* silicon, complex formed by a substitutional Au atom and a substitutional Sb atom (Au_Si–Sb_Si), in its lowest form at each charge: DD-r2SCAN relaxation volume in charge state -1 with the Fermi level at the valence band maximum 14.9 Å³, relaxation volume in charge state -1 with the Fermi level at the conduction band minimum 17.6 Å³, minimum dE_f/dε over defect orientations for biaxial tensile strain in the (001) plane, q = -1, EF at the VBM -159 meV/%, largest (most positive) strain derivative of the formation energy among defect orientations, (001) biaxial tension, charge state -1, Fermi level at the valence band maximum -95 meV/%, strain sensitivity of the defect formation energy under [110] uniaxial tensile stress, signed minimum over orientations (q = -1, Fermi level at VBM) -97 meV/%, formation energy change per unit tensile strain under [110] uniaxial stress, highest value over orientations, q = -1, EF at the valence band maximum -19 meV/%
* amorphous In-Zn-O with In:Zn = 1:3, O atom (bonded to 1 In and 2 Zn; 2.94 Å from the defect) at an O vacancy with one H 3.9 Å away (charge -1; as H on metal; the missing O was bonded to 1 In and 3 Zn; the metals nearest to the vacant site are Zn at 1.5 Å, Zn at 1.7 Å, Zn at 1.8 Å, Zn at 2.6 Å and Zn at 2.9 Å): r2SCAN meta-GGA (remark: such values missed their lab check; a learned potential made the glass; metals trap two of the electrons, and in HSE06 such forms are almost never as stable as charge +1) ¹⁷O quadrupolar coupling constant C_Q 5.16 MHz, ηQ 0.66
* amorphous Na2Si2O5, reaction Na-O + NH3 → Na-NH2 + H-O of one molecule with one Na-O bond, at one 2.28 Å bond picked as typical, with the attacked Na bonded to 5 O, and the leaving O to 1 Si and 3 Na at angles of 86°, 99° and 134° to the bond, with the molecule beside it, before it reacts: r2SCAN+rVV10 (remark: a learned potential made the glass; other bonds change too) net Bader charge of the sodium atom under attack 0.89 e, leaving O Bader charge -1.60 e, Bader charge of the molecule-derived N -1.35 e, Bader charge on the transferred H atom 0.44 e
* α-aluminum oxide, complex formed by Ga at the Al position and Ga at the Al position (Ga_Al–Ga_Al), charge -1, spin 1/2, about C1 symmetry, nucleus: O with 3 Al at 1.81 to 1.92 Å and 1 Ga at 2.00 Å, 2.0 Å from the atom with the most spin: HSE06 hybrid DFT (remark: this charge is never the stable one) isotropic part of the ¹⁷O hyperfine tensor -169 MHz, anisotropic part b of the ¹⁷O hyperfine interaction (A∥ = a_iso + 2b) -16.0 MHz, e²qQ/h for ¹⁷O 1.88 MHz, quadrupolar asymmetry parameter ηQ 0.79, net unpaired spin inside the atomic Voronoi polyhedron 0.106 electrons, s-orbital spin population in the atom's PAW sphere 0.018 electrons
* Ge:Be (Fd-3m, [Be] = 6.8×10²⁰ cm⁻³, 1.56% of Ge sites), periodic array of neutral dopants, at the undoped r2SCAN lattice, no spin-orbit coupling, conduction band edge taken at L: HSE06 on r2SCAN geometries (remark: this method missed its lab check; the band edge that is followed isn't the host's outermost in this method) computed shift in bandgap energy from the undoped to the doped crystal (host-like band edges) -0.090 eV
* a-In–Ga–Zn–O with cation ratio In:Ga:Zn = 2:1:3, In atom (bonded to 5 O; 3.08 Å from the defect) (the lower in coupling of 2 such) at an O vacancy with one H 3.6 Å away (charge -1; as H on metal; the missing O was bonded to 1 In, 2 Ga and 1 Zn; the metals nearest to the vacant site are Ga at 1.3 Å, In at 1.7 Å, Zn at 2.7 Å, Ga at 3.1 Å and Zn at 3.3 Å): LAK on r2SCAN geometries (remark: such values missed their lab check, which had only other elements; a learned potential made the glass; metals trap two of the electrons, and in HSE06 such forms are almost never as stable as charge +1) nuclear quadrupole interaction constant C_Q(¹¹⁵In) -257 MHz
* reaction of aqueous HF2⁻ with Sn(OH)3–OGa(OH)2(H2O) breaking the Sn–O bond (cluster model of an oxide of In, Ga, Zn or Sn, e.g. IGZO or ITO), 3 further explicit waters, etchant at 1 mol/L, a path on which the metal first binds the new group: ωB97M-V/SMD//B3LYP-D4 (remark: this method missed its lab check; the metal has fewer neighbors than in many solids, so may react far more easily than its film; the metal may hold too few waters; ωB97M-V's barriers on metals are below measured ones; forms with a further bridge, which can be much lower, were left out) gas-phase ΔEel part of the activation Gibbs energy at 25 °C 23.8 kJ/mol, continuum solvation component of the Gibbs free energy barrier at 25 °C 15.0 kJ/mol, ZPE correction to the activation free energy at 25 °C -0.5 kJ/mol, thermal enthalpy component of the free energy barrier at 25 °C -0.8 kJ/mol, -TΔS term in the Gibbs free energy barrier at 25 °C 0.9 kJ/mol
* germanium, complex formed by a substitutional In atom and a substitutional S atom (In_Ge–S_Ge), at the measured lattice, charge 0, spin 1/2, about C3v symmetry, nucleus: Ge with 4 Ge at 2.45 Å, 6.1 Å from the atom with the most spin, mean of 6 alike: HSE06 hybrid DFT (remark: the cell is far too small for this state; sensitive to the k-mesh; the isotropic part lacks core polarization) isotropic hyperfine coupling A_iso of the ⁷³Ge nucleus -17.5 MHz, uniaxial part (A∥ − A_iso)/2 of the Ge-73 hyperfine tensor -0.44 MHz